Computed values

With r2SCAN, we obtain for germanium replacing silicon (site 4 of 4) in C5 Si4 Sn1 in R3m, rhombohedral (1 in every 16 substituted) (remark: doubtful: it includes the strain energy of another functional's geometry) an energy of substitution of 1.29 eV.
With PET-OMat-S (machine-learned potential), we obtain for phosphorus replacing selenium in Hf2 Se1 Te3 in P3m1, trigonal (1 in every 4 substituted) (remark: doubtful: it includes the strain energy of another functional's geometry) an energy of substitution of 0.93 eV.
With SevenNet-l3i5 (machine-learned potential), we obtain for arsenic replacing sulfur in Mn1 S1 in R-3m, rhombohedral (1 in every 14 substituted) an energy of substitution of 1.60 eV.
With LDA, we obtain for Cl substituting for S in RbLiS in P4/nmm (1 in 8) (remark: doubtful: it includes the strain energy of another functional's geometry) an energy of substitution of 0.54 eV.
With r2SCAN, we obtain for P substituting for Te in Zn4TeSe3 in P-43m (1 in 4) an energy of substitution of 1.27 eV.
With TPSS, we obtain for lead replacing arsenic in As1 Au3 S3 in R3c, rhombohedral (1 in every 4 substituted) (remark: doubtful: it includes the strain energy of another functional's geometry) an energy of substitution of -0.04 eV.
Calculations on nitrogen replacing carbon in Ta2GaC MAX phase (1 in every 8 substituted) with MACE-MPA-0 (machine-learned potential) yield an energy of substitution of -0.29 eV.
Calculations on tantalum replacing molybdenum in Al10 Mo1 Nb1 in R-3, rhombohedral (1 in every 4 substituted) with SevenNet-l3i5 (machine-learned potential) yield an energy of substitution of 0.37 eV.
Calculations on Sb substituting for Se in KNaSe in F-43m (1 in 8) with PET-OMat-S (machine-learned potential) yield an energy of substitution of 2.87 eV.
With PBEsol+D3(BJ), we obtain for boron replacing silicon in Ge7 Si1 in R3, rhombohedral (1 in every 4 substituted) (remark: doubtful: it includes the strain energy of another functional's geometry) an energy of substitution of 0.55 eV.
Calculations on Br substituting for O (site 2 of 3) in SrLaAlO4 in I4mm (1 in 20) with PW91 (remark: doubtful: it includes the strain energy of another functional's geometry) yield an energy of substitution of 5.34 eV.
With PBE+D3(BJ), we obtain for Ga substituting for Ge (site 2 of 4) in Si2GeN4 in P1 (1 in 4) (remark: doubtful: it includes the strain energy of another functional's geometry) an energy of substitution of 1.20 eV.
With PBEsol+D3(BJ), we obtain for Ag substituting for Mg in MgZnO2 in P-4m2 (1 in 8) an energy of substitution of 6.50 eV.
With MACE-MPA-0 (machine-learned potential), we obtain for silver replacing iridium in Ir1 Ru1 in R-3m, rhombohedral (1 in every 16 substituted) an energy of substitution of 1.86 eV.
Calculations on silver replacing germanium in Ge1 Sb2 Te4 in R3m, rhombohedral (1 in every 4 substituted) with PET-OMat-S (machine-learned potential) (remark: doubtful: it includes the strain energy of another functional's geometry) yield an energy of substitution of 0.22 eV.
With PET-OMat-S (machine-learned potential), we obtain for Sb substituting for Te (site 2 of 2) in Mg4S3Te in Pm (1 in 4) an energy of substitution of 2.02 eV.